polar orthorhombic (Pca21) Hf0.75Zr0.25O2 with Sc on 12.5% of the cation sites and compensating vacancies on 3.12% of the O sites, stress-free, one quasi-random Hf21Zr7Sc4O62 cell by DFT-LDA (remark: not checked against measurements) -> calculated band gap (counting any defect levels) 3.73 eV
wurtzite GaN with 12.5% Mg and 4.17% Mo on the cation sublattice, zero pressure, single Ga40Mg6Mo2N48 SQS realization, uniform (no nucleation or domain walls) switching through the layered hexagonal structure by HSE06 on r²SCAN+rVV10 geometries -> calculated band gap (at the transition state) 1.76 eV
polar orthorhombic (Pca21) ZrO2 with Ca on 6.25% of the cation sites and compensating vacancies on 3.12% of the O sites, clamped to the polar phase's (111) plane at 0% biaxial strain, in its own lowest orientation, one quasi-random Zr30Ca2O62 cell by HSE06 on r²SCAN+rVV10 geometries (remark: not checked against measurements; the best-oriented polar phase is strongly distorted) -> calculated band gap (counting any defect levels) 5.33 eV
wurtzite ZnO with 8.33% Ca on the cation sublattice, (0001) layer, +3% biaxial strain, one quasi-random Zn44Ca4O48 structure, lowest polarization-inversion path found with no constraint on the path, 48 formula units by HSE06 on r²SCAN+rVV10 geometries -> calculated band gap (at the transition state) 2.81 eV
polar orthorhombic (Pca21) HfO2 with Pr on 6.25% of the cation sites and compensating vacancies on 1.56% of the O sites, stress-free, one quasi-random Hf30Pr2O63 cell, uniform polarization reversal through the tetragonal structure by HSE06 on r²SCAN+rVV10 geometries (remark: the tetragonal structure is distorted; 4f levels left out) -> calculated band gap (at the transition state) 5.88 eV
cation–anion codoped Pca2₁ ZrO2 (V on 6.25% of cation sites, N on 3.12% of anion sites), σ = 0, Zr30V2O62N2 SQS (one configuration), lowest path found for P reversal of 32 f.u., no constraint on the path by HSE06 on r²SCAN+rVV10 geometries -> calculated band gap (at the transition state) 3.89 eV
a bilayer of MoSSe (S-Mo-Se from the bottom) on MoSSe (Se-Mo-S from the bottom) in AbA BcB stacking, at +2% biaxial strain, sites lettered from the bottom, anions in capitals by r²SCAN+rVV10 (remark: not checked against measurements) -> calculated band gap 0.61 eV
wurtzite Al0.75Sc0.25N with 4.17% Mg and 4.17% Hf on the cation sublattice, 0 GPa, Al32Sc12Hf2Mg2N48 quasirandom supercell, single configuration by HSE06 on r²SCAN+rVV10 geometries (remark: this method missed its lab check) -> calculated band gap (counting any defect levels) 4.35 eV
antipolar orthorhombic Hf0.5Zr0.5O2 (Pbca) with 3.12% of the cations replaced by La and 1.56% of the anions by H, 0 GPa, Zr16Hf15LaO63H quasirandom supercell, single configuration by HSE06 on r²SCAN+rVV10 geometries (remark: not checked against measurements) -> calculated band gap (counting any defect levels) 5.50 eV
Hf0.5Zr0.5O2 in the tetragonal P42/nmc structure with Sc replacing 6.25% of the cations and Cl replacing 3.12% of the anions, 0 GPa, Hf15Zr15Sc2O62Cl2 quasirandom supercell, single configuration by HSE06 hybrid DFT (remark: not checked against measurements; the tetragonal cell is distorted, and is tetragonal only on average) -> calculated band gap (counting any defect levels) 5.45 eV
nonpolar orthorhombic Pbcn Hf0.5Zr0.5O2 co-doped with 3.12% La on the cation sublattice and 1.56% F on the anion sublattice, 0 GPa, Zr16Hf15LaO63F quasirandom supercell, single configuration by HSE06 on r²SCAN+rVV10 geometries (remark: not checked against measurements) -> calculated band gap (counting any defect levels) 6.17 eV
antipolar Pbca phase of ZrO2 with Be substituted on 3.12% of the cation sites and 1.56% of the O sites vacant for charge compensation, ε_xx = ε_yy = 0% referred to the polar phase's (001) plane, this phase's own lowest-energy orientation, one SQS realization, Zr31BeO63 by DFT (PBEsol) (remark: not checked against measurements) -> calculated band gap (counting any defect levels) 3.71 eV
polar orthorhombic (Pca21) HfO2 with Er on 6.25% of the cation sites and compensating vacancies on 1.56% of the O sites, ε_xx = ε_yy = 0% referred to the polar phase's (111) plane, this phase's own lowest-energy orientation, one SQS realization, Hf30Er2O63 by DFT (PBEsol) (remark: not checked against measurements; 4f levels left out) -> calculated band gap (counting any defect levels) 3.41 eV
zinc blende BeO with Zn on 4.17% of the cation sites, stress-free, one quasi-random Be46Zn2O48 cell by DFT-LDA (remark: the same calculation in HSE06 missed its lab check) -> calculated band gap (counting any defect levels) 6.53 eV
substoichiometric antipolar Pbca HfO2 missing 3.12% of its oxygen atoms, with the vacancies uncompensated, lattice-matched to the (001) plane of the polar phase at -2% biaxial strain, in its own lowest-energy orientation, Hf32O62 supercell by DFT (PBEsol) (remark: not checked against measurements) -> calculated band gap (counting any defect levels) 1.36 eV
layered hexagonal (held flat) Al0.67Sc0.33N with Y on 16.7% of the cation sites, clamped to the wurtzite phase's (0001) plane at +2% biaxial strain, one quasi-random Al24Sc16Y8N48 cell by HSE06 on r²SCAN+rVV10 geometries (remark: this method missed its lab check) -> calculated band gap (counting any defect levels) 2.05 eV
a bilayer of SnSSe (Se-Sn-S from the bottom) on SnSSe (S-Sn-Se from the bottom) in AbC AbC stacking, sites lettered from the bottom, anions in capitals by HSE06 on r²SCAN+rVV10 geometries (remark: not checked against measurements) -> calculated band gap 1.63 eV
polar orthorhombic (Pca21) Hf0.5Zr0.5O2 with Ti on 12.5% of the cation sites, (111) film at +2% biaxial strain, one quasi-random Hf14Zr14Ti4O64 cell by DFT (PBEsol) (remark: not checked against measurements) -> calculated band gap (counting any defect levels) 2.97 eV
tetragonal (P42/nmc) ZrO2 with Ge on 3.12% of the cation sites and Sn on 3.12% of the cation sites, stress-free, one quasi-random Zr30GeSnO64 cell by HSE06 on r²SCAN+rVV10 geometries (remark: not checked against measurements) -> calculated band gap (counting any defect levels) 5.66 eV
polar orthorhombic (Pca21) Hf0.5Zr0.5O2 with Ba on 3.12% of the cation sites and W on 3.12% of the cation sites, 0 GPa, Hf15Zr15BaWO64 quasirandom supercell, single configuration by DFT-LDA (remark: not checked against measurements) -> calculated band gap (counting any defect levels) 2.20 eV
perovskite BaTiO3 with 1 In for Ti and 1 interstitial H in 8 formula units, lowest arrangement found, stress-free, space group P1 by HSE06 on r²SCAN+rVV10 geometries (remark: not checked against measurements) -> calculated band gap 3.93 eV
(Ca, Sn) co-doped layered hexagonal AlN with 25% Ca and 25% Sn on the cation sites, layers held flat, 0 GPa, Al24Ca12Sn12N48 quasirandom supercell, single configuration by r2SCAN meta-GGA (remark: the same calculation in HSE06 missed its lab check) -> calculated band gap (counting any defect levels) 0.76 eV
(La, W) co-doped monoclinic ZrO2 (P21/c) with 12.5% La and 6.25% W on the cation sites, 0 GPa, Zr26La4W2O64 quasirandom supercell, single configuration by HSE06 hybrid DFT (remark: not checked against measurements; the monoclinic phase is strongly distorted) -> calculated band gap (counting any defect levels) 4.38 eV
Ti-doped polar orthorhombic HfO2 (Pca2₁) with Ti on 12.5% of cation sites, (111) layer, -2% biaxial strain, one quasi-random Hf28Ti4O64 structure, lowest polarization-inversion path found with no constraint on the path, 32 formula units by HSE06 on r²SCAN+rVV10 geometries -> calculated band gap (at the transition state) 4.69 eV